Computed values

formula; symmetry; case; method; remark; result
orthorhombic Ca₅Al₂Sb₆; Pbam; interstitial hydrogen (Hᵢ); r2SCAN+rVV10 with HSE06 band edges; further charges may be stable; "(1+/1-) defect level above the top of the valence band 0.08 eV; (1+/1-) defect level below the bottom of the conduction band 0.55 eV"
trigonal ScAlTeO₆; P3̄1c; scandium-site magnesium (Mg_Sc), at the allowed chemical potentials that minimize its formation energy; r2SCAN with HSE06 band edges; further charges may be stable; defect formation energy at mid-gap 0.37 eV